According to MS-B86bl, V4Fe5Ge (P4/mmm) (remark: doubtful: it includes the strain energy of another functional's geometry) has an E$_{form}$ of -0.16 eV per atom. According to HSE06, NbMoC$_{2}$ (P-62m, No. 189) (remark: doubtful: it includes the strain energy of another functional's geometry) has an E$_{form}$ of -0.18 eV per atom. According to LDA, Cu$_{2}$Ga$_{2}$S$_{3}$Te (C2, No. 5) has an E$_{form}$ of -0.53 eV per atom. At the HSE06 level, In$_{2}$AlAs$_{3}$ (Cmcm, No. 63) (remark: doubtful: it includes the strain energy of another functional's geometry) shows an E$_{form}$ of -0.13 eV per atom.